Within PBE+D3(BJ), HfZrTa2Te8 (P2/m) is found to have a D(E) averaged from about 0.4 eV below to about 0.4 eV above E_F of 0.478 states/eV per atom. Within r2SCAN meta-GGA, Cl on the C site (site 2 of 3) in C5Ta4Zr (R-3m) (1 in 20) is found to have a D(E) averaged from about 0.4 eV below to about 0.4 eV above E_F of 0.282 states/eV per atom. Within DFT (PBEsol), Mn on the Co site in BCoNi (Ima2) (12.5% Mn) is found to have a D(E) averaged from about 0.4 eV below to about 0.4 eV above E_F of 0.959 states/eV per atom, a degree of spin polarisation around E_F of -21.62 %, a total spin magnetic moment of the cell of 6.53 Bohr magnetons and a maximum local spin moment of 2.275 Bohr magnetons. Cl on the O site in spinel LiO4Ti2 (Fd-3m) (6.25% Cl) was studied in DFT (PBEsol), where its D(E) averaged from about 0.4 eV below to about 0.4 eV above E_F equals 0.421 states/eV per atom. A neutral missing Bi atom (next to 3 Sn and 1 Zn) in Bi2SnZn (R3m) (28-atom cell) was studied in WC, where its D(E) averaged from about 0.4 eV below to about 0.4 eV above E_F equals 0.387 states/eV per atom. As on the Si site (next to 2 Ge, 3 Si, 2 V and 3 W) in Ge3Si3VW2 (Cm) (1 in 9) was studied in rVV10, where its D(E) averaged from about 0.4 eV below to about 0.4 eV above E_F equals 0.290 states/eV per atom. Within rev-vdW-DF2, Ag on the Co site in fluorite-type cobalt disilicide (1 in 8) is found to have a D(E) averaged from about 0.4 eV below to about 0.4 eV above E_F of 0.280 states/eV per atom. Within DFT (PBEsol), Heusler Ag2LiSn is found to have a D(E) averaged from about 0.4 eV below to about 0.4 eV above E_F of 0.241 states/eV per atom. Within WC, diplatinum silicide (Pnma) is found to have a D(E) averaged from about 0.4 eV below to about 0.4 eV above E_F of 0.149 states/eV per atom. Within rev-vdW-DF2, CHf2O (R-3m) is found to have a D(E) averaged from about 0.4 eV below to about 0.4 eV above E_F of 0.277 states/eV per atom. white tin (elemental tin) was studied in DFT (PBEsol), where its D(E) averaged from about 0.4 eV below to about 0.4 eV above E_F equals 0.507 states/eV per atom. A neutral missing Al atom (next to 7 Al and 5 Ni) in Al5Ni3 (C2/m) (32-atom cell) was studied in r2SCAN meta-GGA, where its D(E) averaged from about 0.4 eV below to about 0.4 eV above E_F equals 0.394 states/eV per atom.